BaAg2O2 (space group I41/amd)
functional: r2SCAN meta-GGA
volume: 19 Å^3/atom

YTc2Si (space group Cmcm)
functional: r2SCAN+rVV10
volume: 18 Å^3/atom

Sr2Re2O9 (space group P4/nmm)
functional: DFT (PBEsol)
volume: 15 Å^3/atom

La3BiThO4Te (space group P4mm)
functional: HSE06 hybrid DFT
volume: 22 Å^3/atom